According to r²SCAN+rVV10//rev-vdW-DF2, the reaction Ir(EtCp)(chd)* → Ir(EtCp)* + chd* on Ir(211) (chd: 1,3-cyclohexadiene) (remark: the same calculation in rev-vdW-DF2 missed its lab check; an adsorbate's ring lies on the surface, and has nearly left its metal; no saddle was found on the path) has an energy barrier of the proposed pathway from the adsorbed reactant of 0.81 eV. At the HSE06 ΔSCF on r²SCAN+rVV10 geometries level, a surface O atom (bonded to 2 H and Hf; donating an H bond to Cl; 0.2 Å above the adsorbate-free surface's top heavy atom) beside reacted HCl (split into Cl (on Hf) and H (on O)) on hydroxylated monoclinic HfO2(-111), with 2.3 terminal OH, 2.3 bridging OH and 2.3 H2O per nm² (coverage 0.76 per nm²) (remark: its lab check passed, but had no case like this; other products may be lower) shows a BE(O 1s) relative to E_vac of the surface prior to adsorption (single-line experimental calibration) of 538.59 eV and a ΔBE(O 1s) vs. the substrate peak of 3.86 eV.